Calculated properties

KO4Cl(001) surface (#62), 3.7 Å thick layer by PET-OMAD-S (machine-learned potential) → E_surf 0.12 J m⁻²
SnGeO4(001) surface (#113), 12.2 Å thick layer by PBE+D3(BJ) → E_surf 2.41 J m⁻²
Ta2TiC3(001) surface (#139), 13.2 Å thick layer by DFT (r2SCAN) (remark: doubtful: it includes the strain energy of another functional's geometry) → E_surf 1.37 J m⁻²
TiO2(010) surface (#62), 3.7 Å thick layer by RPBE+U (remark: doubtful: it includes the strain energy of another functional's geometry) → E_surf 0.29 J m⁻² [measured: TiO2 (rutile, P42/mnm): mean surface energy 2.2 J/m² (calorimetry)]